When (CH3)2NNH2 adsorbed on Ru(0001) with a precoverage of 5.9 CH3 nm⁻² (surface cell area 1.02 nm²) is calculated with rev-vdW-DF2, the shortest N-Ru distance (adsorbate N, surface Ru) is 2.25 Å, the longest intra-adsorbate C-N bond length is 1.46 Å and the N–N bond length in the adsorbate is 1.45 Å.